Simulation summary

Task: estimate the HSE result for Hg(Si) in 4H-silicon carbide (4H polytype, charge 0, spin 1, on the hexagonal site of Si, about Cs symmetry) (remark: such values missed their lab check; not corrected for spin contamination; values under 150 MHz may be the supercell's).
Answer: ZFS parameter D (spin-spin only) 1787 MHz and magnitude of the spin-spin contribution to the fine-structure parameter E 1 MHz

Task: estimate the HSE result for Si on C's site next to a vacancy of C in C (Fd-3m) (charge 0, spin 1, about D3d symmetry) (remark: such values missed their lab check; not corrected for spin contamination).
Answer: ZFS parameter D (spin-spin only) 949 MHz and magnitude of the spin-spin contribution to the fine-structure parameter E 0.00 MHz